| Formula | Symmetry | Method | Result |
|---|---|---|---|
| CrMn<sub>2</sub>AsN | No. 121 | DFT (r2SCAN) | ρλ along the worst axis 89.5 ×10⁻¹⁶ Ω m² |
| LaMgAl | No. 186 | DFT (r2SCAN) | ρλ along the worst axis 182 ×10⁻¹⁶ Ω m² |
| Co<sub>2</sub>TaS<sub>3</sub> | No. 11 | r²SCAN+rVV10 | enthalpy of formation -0.7 eV/atom |
| Sr<sub>2</sub>MnPt<sub>3</sub>As<sub>4</sub> | No. 115 | DFT (r2SCAN) | magnetisation μ<sub>0M</sub> 0.24 T; spin polarisation at the Fermi level -8 % |